Calculated properties

1. V2CrRu (Fm-3m): r²SCAN mean Bader charge (V) 0.86 e, mean Bader charge (Cr) -0.02 e, mean Bader charge (Ru) -1.70 e
2. Ba4SbS2 (Cmcm): r²SCAN+rVV10 bulk modulus 33 GPa
3. C18H24K2O8S2 (P-1): r²SCAN+rVV10 formation energy -0.49 eV per atom
4. Y2SbTe (R3m): r²SCAN+rVV10 formation energy -1.46 eV per atom
5. C22H22O4 (P-1): r²SCAN+rVV10 electron mass (at 20° from b) 4.5 m_e, electron mass (at 30° from [111]) 8.7 m_e, electron mass (at 17° from [10−1]) 11 m_e
6. Y12Ni5Ga (Immm): r²SCAN nearest neighbours (Ni–Ni) 2.43 Å, nearest neighbours (Y–Ni) 2.68 Å, nearest neighbours (Y–Ga) 3.30 Å
7. Ra2PI (R-3m): r²SCAN+rVV10 volume 43.5 Å³ per atom
8. CsCuAmS3 (Cmcm): r²SCAN+rVV10 plasma frequency 1.56 eV, rms Fermi velocity 2.44 ×10⁵ m/s, resistivity times mean free path 54.4 ×10⁻¹⁶ Ω m², lowest plasma frequency 0.24 eV, highest plasma frequency 2.08 eV, resistivity times mean free path along best axis 32.1 ×10⁻¹⁶ Ω m²
9. Zr2Be2Zn (Cmmm): r²SCAN interband ε2 (0.5 eV) 29, interband ε2 (0.75 eV) 25, interband ε2 (1 eV) 18, interband ε2 (1.25 eV) 23, interband ε2 (1.5 eV) 34, interband ε2 (2 eV) 20
10. Hf2ZrPt4Sb4 (I-42m): r²SCAN electron mass (in the ab plane) 0.75 m_e, electron mass (along c) 0.97 m_e
11. C13H20BrNO4 (P-1): r²SCAN+rVV10 formation energy -0.31 eV per atom
12. Cs3Co2Cl8 (R-3m): r²SCAN+U+rVV10 electrons per atom (filled shells, Cs 5p) 6.0, band centre from the Fermi level (filled shells, Cs 5p) -6.51 eV, electrons per atom (filled shells, Co 3d) 7.1, band centre from the Fermi level (filled shells, Co 3d) -3.76 eV, electrons per atom (filled shells, Cl 3p) 5.6, band centre from the Fermi level (filled shells, Cl 3p) -1.84 eV
13. Ca6Au5P (Immm): r²SCAN interband ε2 (0.5 eV) 62, interband ε2 (0.75 eV) 32, interband ε2 (1 eV) 19, interband ε2 (1.25 eV) 17, interband ε2 (1.5 eV) 15, interband ε2 (2 eV) 10
14. ordered Ba0.2Ca0.8Zn (P4/mmm): r²SCAN mean Bader basin volume (Ba) 29.4 Å³, mean Bader basin volume (Ca) 15.6 Å³, mean Bader basin volume (Zn) 33.7 Å³
15. PtCu3Au (C2/c): r²SCAN plasma frequency 6.20 eV, rms Fermi velocity 8.11 ×10⁵ m/s, resistivity times mean free path 10.7 ×10⁻¹⁶ Ω m², lowest plasma frequency 5.92 eV, highest plasma frequency 6.37 eV, resistivity times mean free path along best axis 10.3 ×10⁻¹⁶ Ω m²
16. La7Mg3Rh2 (Cm): r²SCAN computed band gap 0.00 eV
17. PbEuBr4 (R-3m): r²SCAN+rVV10 mean Bader charge (Pb) 1.19 e, mean Bader charge (Eu) 1.53 e, mean Bader charge (Br) -0.68 e
18. YScRhZn (F-43m): r²SCAN plasma frequency 5.44 eV, rms Fermi velocity 6.18 ×10⁵ m/s, resistivity times mean free path 10.5 ×10⁻¹⁶ Ω m²
19. LaY5Au6 (Cmmm): r²SCAN resistivity times mean free path along worst axis 16.1 ×10⁻¹⁶ Ω m²
20. Ca4Pd3Pt (P4/mmm): r²SCAN interband ε2 (0.5 eV) 40, interband ε2 (0.75 eV) 52, interband ε2 (1 eV) 66, interband ε2 (1.25 eV) 36, interband ε2 (1.5 eV) 20, interband ε2 (2 eV) 9.1
21. Ti2Cu4Zn (Immm): r²SCAN computed band gap 0.00 eV
22. RbKH2Br4 (I422): r²SCAN + SOC valence spin splitting 0.00 meV, conduction spin splitting 0.00 meV
23. LiSc2Br6 (C2/c): r²SCAN+rVV10 electrons per atom (filled shells, Sc 3d) 1.7, electrons per atom (filled shells, Br 4p) 5.5, band centre from the valence band top (filled shells, Br 4p) -4.56 eV
24. Ba9S2Br14 (P-3): r²SCAN+rVV10 formation energy -2.48 eV per atom